Task: estimate the DFT-r2SCAN result for As1 B1 Ca1 [C2/m] (-3.6% biaxial strain in (001), no Poisson relaxation).
Answer: N(E) within ~0.2 eV of E_F 0.683 states/eV per atom, E_strain 20.34 meV per atom and ⟨σ_∥⟩ (tension positive) -4.407 GPa